{"compound": "tetragonal radium iron niobium oxide Ra2FeNbO6", "space_group": "I4/mmm, no. 139", "method": "r²SCAN", "volume [Å³ per atom]": 14.0}